DFT results

r²SCAN run on Os₂B₃ (osmium boride) [P6₃/mmc], (101̄0) slab finished: specific surface energy = 2.69 J/m²
r2SCAN+rVV10 run on Ba2MgTeO6 [Fm-3m], (100) surface (remark: may be polar) finished: specific surface energy = 1.48 J/m²
r²SCAN run on Ho2MgGe2 [P4/mbm], (221) surface finished: specific surface energy = 1.36 J/m²
r2SCAN+rVV10 run on VMo₂O₈ (vanadium molybdenum oxide) [C2/m], (001) slab finished: specific surface energy = 0.31 J/m²
r²SCAN run on (100)-oriented B2 magnesium monoxide surface finished: specific surface energy = 0.65 J/m²; vs experiment: MgO (periclase, Fm-3m): surface energy 1.2 J/m² (single crystal, (100) face, 298 K, cleavage)
r²SCAN run on (201)-oriented cubic iron monogermanide surface finished: specific surface energy = 1.15 J/m²
r²SCAN run on Ni₂HfSb (nickel hafnium antimonide) [P6₃/mmc], (101̄3) slab, no spin finished: specific surface energy = 1.67 J/m²
r²SCAN run on Li₅YS₄ (lithium yttrium sulfide) [Immm], (011) slab (remark: may be polar) finished: specific surface energy = 0.62 J/m²
r²SCAN run on ScNi4Zn [F-43m], (210) surface, no spin finished: specific surface energy = 2.23 J/m²
r²SCAN run on Ti2NbSi [Cmcm], (021) surface finished: specific surface energy = 2.43 J/m²
r²SCAN run on (110)-oriented chalcopyrite cadmium silicon diphosphide surface finished: specific surface energy = 0.80 J/m²
PBEsol run on Ti3N2 [R-3c], (11-20) surface finished: specific surface energy = 2.85 J/m²
r2SCAN+rVV10 run on Li-Ba-Mg compound Li₆Ba₂Mg [C2/m], (110) slab finished: specific surface energy = 0.48 J/m²
r²SCAN run on CeIr3 [R-3m], (01-15) surface finished: specific surface energy = 2.06 J/m²
r²SCAN run on germanous oxide (GeO) [P2₁2₁2₁], (101) slab finished: specific surface energy = 0.39 J/m²
r²SCAN run on Gd₃InO₆ (gadolinium indium oxide) [R3̄], (0001) slab finished: specific surface energy = 1.33 J/m²
PBEsol run on Au-Ti-Al compound Au₂TiAl [Fm3̄m], (110) slab finished: specific surface energy = 1.45 J/m²
r²SCAN run on Sc4ZrV23Ge24 [C2], (010) surface finished: specific surface energy = 1.65 J/m²
r²SCAN run on Ba₁₇HgCr₁₂S₃₆ (barium mercury chromium sulfide) [P1], (011) slab finished: specific surface energy = 0.68 J/m²
r²SCAN run on (010)-oriented BaB₄S₇ surface [Pmn2₁] finished: specific surface energy = 0.40 J/m²
LDA run on (111)-oriented B2 ZrPd surface [Pm3̄m] finished: specific surface energy = 1.83 J/m²
r2SCAN+rVV10 run on Ti-Ga-Al compound Ti₂Ga₂Al [P4/m], (210) slab finished: specific surface energy = 1.92 J/m²
r²SCAN run on K₂CuP (potassium copper phosphide) [Cmcm], (110) slab finished: specific surface energy = 0.41 J/m²
r²SCAN run on CaLaGa3OS6 [Cmm2], (131) surface finished: specific surface energy = 0.67 J/m²
r²SCAN run on Sr₃NiPtO₆ (strontium nickel platinum oxide) [R3̄c], (112̄3) slab (remark: perhaps lowered by a distortion) finished: specific surface energy = 1.21 J/m²
r²SCAN run on CaLaAlO₄ (calcium lanthanum aluminum oxide) [I4mm], (110) slab finished: specific surface energy = 1.36 J/m²
r2SCAN+rVV10 run on ZnHfN₂ (zinc hafnium nitride) [Pna2₁], (010) slab finished: specific surface energy = 2.01 J/m²
r2SCAN+U run on (011̄2)-oriented BaNi₂(AsO₄)₂ surface [R3̄] finished: specific surface energy = 0.74 J/m²
r²SCAN run on (130)-oriented Hf₃SiN surface [Cmcm] finished: specific surface energy = 1.78 J/m²
r²SCAN run on (101)-oriented Bi₃₁NiO₃₂Se₁₆ surface [P4mm] finished: specific surface energy = 0.50 J/m²
r²SCAN run on wurtzite-stannite Cu2CdGeS4 [Pmn21], (110) surface finished: specific surface energy = 0.33 J/m²
r²SCAN run on (43̄1̄1)-oriented Al₄B₆O₁₅ surface [R3] finished: specific surface energy = 1.31 J/m²